Calculated properties

HSEsol predicts that the (100) surface plane of GaSb (gallium antimonide) (I4̄m2, No. 119) (10.9 Å thick film) has a D(E) averaged from about 0.2 eV below to about 0.2 eV above E_F of 0.280 states/eV per atom. PBEsol gives the Fe₂Pd₆Cu (010) surface (Fmmm, No. 69) (10.9 Å thick film) a D(E) averaged from about 0.2 eV below to about 0.2 eV above E_F of 0.835 states/eV per atom, a near-E_F spin polarization of -54.03 % and a largest single-site spin moment (m_max) of 3.240 μ_B. HSE06 predicts that the Ba₂Pt₂Al (101̄0) surface (R3̄m, No. 166) (5.0 Å thick film) (remark: doubtful: the cells may differ in a second way, such as a distortion that only some of them made, so their differences needn't come from the stated change) has a D(E) averaged from about 0.2 eV below to about 0.2 eV above E_F of 0.490 states/eV per atom. r2SCAN predicts that MgAg₂Zn (Fm3̄m, No. 225) has a D(E) averaged from about 0.2 eV below to about 0.2 eV above E_F of 0.248 states/eV per atom and a ⟨v_F⟩ of 14.07 10⁵ m/s. r2SCAN+SOC gives the Nb₂Mo₃Si₁₀ (001) surface (Fmmm, No. 69) (11.4 Å thick film) a D(E) averaged from about 0.2 eV below to about 0.2 eV above E_F of 0.370 states/eV per atom. PBEsol gives the (110) surface of CsBiN (C2/m) (9.2 Å film) (remark: doubtful) a D(E) averaged from about 0.2 eV below to about 0.2 eV above E_F of 0.344 states/eV per atom. PBEsol gives a slab model of the (001) surface of Ca₄Sn₂N (~7 Å thick, indexed on the ordered crystal's axes, outermost Ca replaced by Mg) a D(E) averaged from about 0.2 eV below to about 0.2 eV above E_F of 0.328 states/eV per atom. WC gives a slab model of the (101̄0) surface of Ti₂NiAl₃ (~9 Å thick, indexed on the ordered crystal's axes, outermost Al replaced by Pt) a D(E) averaged from about 0.2 eV below to about 0.2 eV above E_F of 0.971 states/eV per atom, a near-E_F spin polarization of -10.48 % and a largest single-site spin moment (m_max) of 0.433 μ_B. HSEsol predicts that the GdAgSi (101̄0) surface (P6̄2m, No. 189) (12.1 Å thick film) has a D(E) averaged from about 0.2 eV below to about 0.2 eV above E_F of 0.161 states/eV per atom, a near-E_F spin polarization of 57.59 % and a largest single-site spin moment (m_max) of 7.104 μ_B. optB88-vdW gives the Pd₄Au₂Cu₅ (100) surface (C2/m, No. 12) (19.2 Å thick film) (remark: doubtful) a D(E) averaged from about 0.2 eV below to about 0.2 eV above E_F of 0.310 states/eV per atom. GAM predicts that the Nb₈W (110) surface (I4/mmm, No. 139) (20.8 Å thick film) has a D(E) averaged from about 0.2 eV below to about 0.2 eV above E_F of 1.324 states/eV per atom. rVV10 predicts that an isolated sheet of Hf₄ZrSe₈Te₂ (Cm, No. 8) (2L) has a D(E) averaged from about 0.2 eV below to about 0.2 eV above E_F of 0.149 states/eV per atom.